r²SCAN+rVV10 run on tetragonal Hf₀.₅Zr₀.₅O₂ (P42/nmc) whose cation sites are 6.25% Al and 6.25% Ga and whose O sites are 3.12% vacant for charge compensation, zero stress, one Hf₁₄Zr₁₄Al₂Ga₂O₆₂ special quasirandom structure (SQS) (remark: the tetragonal cell is distorted, and is tetragonal only on average) finished: mean q_B(Al) = 2.58 e, mean q_B(Hf) = 2.73 e, mean q_B(Zr) = 2.69 e, mean q_B(Ga) = 1.97 e, mean q_B(O) = -1.37 e
r2SCAN run on Se-decorated O vacancy near the interface of amorphous SiO₂ on amorphous InGaZnO₄ (interface model 2), z = 0.5 Å into amorphous InGaZnO₄, with z = 0 at interface 1 (remark: one site in one model; the glass itself may hold the carrier; includes a wider rearrangement of the stack; the same calculation in HSE06 missed its lab check) finished: (+2/0) charge transition level above the a-InGaZnO₄ VBM = 0.76 eV
r2SCAN run on neodymium-doped wurtzite AlN (4.17% of cation sites), zero stress, one Al₄₆Nd₂N₄₈ special quasirandom structure (SQS) (remark: the same calculation in r2SCAN+rVV10 missed its lab check) finished: ε_∞ perpendicular to c = 4.40, optical dielectric constant along the c-axis = 4.55
r²SCAN-D4//ωB97X-D3(BJ) run on gas-phase dissociation NEt3 → CH3CH2N(CH2)CH2CH3 + CH3, parent molecule: triethylamine (remark: not checked against measurements) finished: bond dissociation energy at 0 K = 3.00 eV
RPA@PBEsol//r²SCAN+rVV10 run on AlMe3 adsorbed on bare 4H-SiC(11-20), coverage 0.93 per nm², intact (remark: not checked against measurements; counts from the monomer, though the vapour can be largely dimers) finished: adsorption energy (negative if bound) = -2.90 eV
PBE0-D3(BJ)//ωB97X-D3(BJ) run on gas-phase dissociative ionization e⁻ + TiF4(NCMe) → TiF3(NCMe) + F⁺ + 2 e⁻, NCMe: acetonitrile (remark: not checked against measurements) finished: 0 K thermochemical threshold energy = 22.66 eV
r2SCAN run on N_O in a-InGaZnO₄ (cooling rate 270 K/ps), charge +1, as N bonded to an O, with O bonded to Zn at 1.94 Å, In at 2.35 Å, and N bonded to Ga at 1.90 Å, Zn at 2.06 Å, In at 2.19 Å (remark: a learned potential made the glass) finished: bond length d(O-N) = 1.530 Å, highest local vibrational mode frequency of the defect (harmonic, frozen host) = 753 cm^-1, net Bader charge of that oxygen atom = -0.86 e, net Bader charge of that nitrogen atom = -0.92 e
PBEsol ΔSCF on r²SCAN+rVV10 geometries run on pristine p(2×2)-reconstructed Si(100) with buckled dimers, surface Si atom (bonded to 3 Si, and to Ti of the adsorbate; 0.3 Å below the adsorbate-free surface's top heavy atom; one of 2 alike) beside reacted TiI4 (split into I3Ti (on Si) and I (on Si)), 0.85 nm⁻² coverage (remark: its lab check passed, but had no case like this; other products may be lower) finished: Si 2p3/2 XPS binding energy referred to the vacuum level of the surface before adsorption and calibrated to a single measured peak = 104.07 eV, Si 2p3/2 binding energy shift relative to the substrate peak = -0.27 eV